formula & theory & remark & log10(k$_f$/s⁻¹) at 200 °C & log10(k$_f$/s⁻¹) at 300 °C & log10(k$_f$/s⁻¹) at 400 °C & log10 of the backward rate constant in site⁻¹ s⁻¹ at 300 °C and unit coverages \\
\hline
dissociation step *COOH → *CO + *OH on the (321) facet of Mo & harmonic transition-state theory on r2SCAN+rVV10//rev-vdW-DF2 & the same calculation in rev-vdW-DF2 missed its lab check on barriers & 8.2 & 9.1 & 9.7 & -7.4 \\
dissociation step *CHCHO → *HCO + *CH on the (0001) facet of Ru & harmonic transition-state theory on RPBE//rev-vdW-DF2 & - & 7.6 & 8.5 & 9.1 & 7.2 \\